{"formula": "a-InGaZnO4 at a low density of 4.75 g/cm³", "case": "O atom (bonded to 1 In and 2 Ga; 2.14 Å from the defect) at interstitial H (charge +1; as a hydroxyl; nearest metals Zn at 2.4 Å, In at 2.5 Å, Zn at 2.6 Å, Ga at 3.3 Å and Ga at 3.7 Å)", "xc": "HSE06 on r²SCAN geometries", "remark": "such values missed their lab check; a learned potential made the glass", "¹⁷O quadrupole coupling constant (C_Q) [MHz]": 4.04}